Simulation summary

Formula; Space group; Theory; Frequency of the lowest Γ-point optical mode (negative values denote imaginary frequencies) [1/cm]
ScGa3Al2N6; Cm, No. 8; PET-OMat-S (machine-learned potential); 137.1